First-principles data

With DFT (r2SCAN), we obtain for aluminum-site mercury (Hg_{Al}) in ordered In0.5Ga0.25Al0.25P (No. 156) (1 in 4) (remark: doubtful) a cell spin magnetic moment of 0.000 μ_B and a largest atomic spin magnetic moment of 0.000 μ_B.
Calculations on magnesium-site copper (Cu_{Mg}) in ilmenite magnesium metastannate (1 in 8) with PBE+D3(BJ) yield a cell spin magnetic moment of 0.999 μ_B and a largest atomic spin magnetic moment of 0.630 μ_B.
With BLYP, we obtain for a neutral vacancy on the zinc sublattice (V_{Zn}) in ordered ZnGa0.5Al1.5O4 (No. 166) (28-atom cell) a cell spin magnetic moment of 2 μ_B and a largest atomic spin magnetic moment of 0.459 μ_B.
With rVV10, we obtain for oxygen-site phosphorus (P_{O}) (site 3 of 3) in chromium trioxide (No. 40) (under -1.2% of biaxial strain in the (001) plane, 16.7% P) a cell spin magnetic moment of 5 μ_B.
With mBJ, we obtain for a neutral vacancy on the nitrogen sublattice (V_{N}) (site 8 of 8) in ordered Ge0.5Si2.5N4 (No. 6) (28-atom cell) (remark: doubtful: the k-mesh, or the interpolation on it, may be too coarse) a cell spin magnetic moment of 0.500 μ_B.
Calculations on Mn substituting for Al (site 2 of 3) in Al3InGa2N6 (P1) (1 in 9) with DFT (PBE) yield a cell spin magnetic moment of 4 μ_B.
Calculations on a neutral vacancy on the nitrogen sublattice (V_{N}) (next to 1 Ge and 2 Si) in GeSiN2O (No. 8) (30-atom cell) with revTPSS yield a cell spin magnetic moment of 1 μ_B and a largest atomic spin magnetic moment of 0.165 μ_B.
Calculations on a neutral Sn vacancy in cubic BaSnO3 (Pm-3m) (40-atom cell) with PBE+D3(BJ) (remark: doubtful: the moment doesn't fit the electron count, so bands are partly filled on this k-mesh) yield a cell spin magnetic moment of 3.333 μ_B and a largest atomic spin magnetic moment of 0.331 μ_B.
With DFT (r2SCAN), we obtain for O substituting for N (3-fold site) in V2SiN2S2 (P-6m2) (under -2.4% of biaxial strain in the (0001) plane (on the ordered crystal's own axes), 1 in 8) (remark: doubtful) a cell spin magnetic moment of 0.000 μ_B and a largest atomic spin magnetic moment of 0.003 μ_B.
Calculations on scandium-site titanium (Ti_{Sc}) (site 1 of 2) in ordered Sc0.6In0.4N (No. 12) (1 in 9) with revTPSS (remark: doubtful) yield a cell spin magnetic moment of 0.408 μ_B and a largest atomic spin magnetic moment of 0.221 μ_B.
With DFT-LDA, we obtain for bromine-site selenium (Se_{Br}) in ordered AgBr0.5I0.5 (No. 160) (1 in 7) (remark: doubtful: the moment doesn't fit the electron count, so bands are partly filled on this k-mesh) a cell spin magnetic moment of 0.763 μ_B and a largest atomic spin magnetic moment of 0.207 μ_B.
Calculations on a neutral gallium-on-arsenic antisite defect (Ga_{As}) (site 3 of 3) in ordered Ga0.5Al0.5P0.25As0.75 (No. 1) (32-atom cell) with DFT (PBEsol) (remark: doubtful) yield a cell spin magnetic moment of 0.076 μ_B.
Calculations on a neutral vacancy on the gallium sublattice (V_{Ga}) in ordered In0.5Ga0.5P0.5As0.5 (No. 160) (28-atom cell) with AM05 (remark: doubtful) yield a cell spin magnetic moment of 0.000 μ_B and a largest atomic spin magnetic moment of 0.000 μ_B.
With DFT (PBEsol), we obtain for silicon-site boron (B_{Si}) in low cristobalite (silica) (12.5% B) a cell spin magnetic moment of 1 μ_B and a largest atomic spin magnetic moment of 0.142 μ_B.
With DFT (PBEsol), we obtain for aluminum-site lead (Pb_{Al}) in InAlO3 (No. 161) (1 in 8) (remark: doubtful) a cell spin magnetic moment of 0.481 μ_B and a largest atomic spin magnetic moment of 0.123 μ_B.
With DFT (PBE), we obtain for a neutral hydrogen interstitial (H_{i}) in LiC (No. 71) (under -1.2% of biaxial strain in the (001) plane, 32-atom cell) a cell spin magnetic moment of 0.999 μ_B and a largest atomic spin magnetic moment of 0.135 μ_B.
Calculations on the neutral magnesium self-interstitial (Mg_{i}) in rocksalt magnesium sulfide (No. 225) (54-atom cell) with PBE0 (remark: doubtful) yield a cell spin magnetic moment of 2 μ_B.
Calculations on a neutral vacancy on the sulfur sublattice (V_{S}) in AuCrS2 (No. 166) (32-atom cell) with DFT (PBEsol) yield a cell spin magnetic moment of 0.000 μ_B and a largest atomic spin magnetic moment of 2.576 μ_B.
With WC, we obtain for tellurium-site antimony (Sb_{Te}) (site 2 of 3) in ordered CdSe0.25Te0.75 (No. 156) (16.7% Sb) (remark: doubtful) a cell spin magnetic moment of 0.176 μ_B and a largest atomic spin magnetic moment of 0.121 μ_B.
With DFT (PBEsol), we obtain for a neutral Mg vacancy in MgSiO3 (C2/m) (30-atom cell) a cell spin magnetic moment of 2 μ_B and a largest atomic spin magnetic moment of 0.489 μ_B.
With DFT (PBE), we obtain for phosphorus-site silicon (Si_{P}) in In2PN (No. 115) (1 in 8) (remark: doubtful) a cell spin magnetic moment of 0.258 μ_B and a largest atomic spin magnetic moment of 0.043 μ_B.
Calculations on oxygen-site nitrogen (N_{O}) in calcite-type scandium borate (16.7% N) with TPSS yield a cell spin magnetic moment of 1 μ_B and a largest atomic spin magnetic moment of 0.417 μ_B.
With DFT (PBEsol), we obtain for a neutral vacancy on the indium sublattice (V_{In}) (site 2 of 3) in ordered In0.75Ga0.25P (No. 160) (32-atom cell) (remark: doubtful: the moment doesn't fit the electron count, so bands are partly filled on this k-mesh) a cell spin magnetic moment of 0.840 μ_B and a largest atomic spin magnetic moment of 0.222 μ_B.
With SCAN, we obtain for cadmium-site bismuth (Bi_{Cd}) (site 2 of 2) in ordered Mg0.25Cd0.5Zn0.25Se (No. 1) (1 in 8) (remark: doubtful) a cell spin magnetic moment of 0.948 μ_B.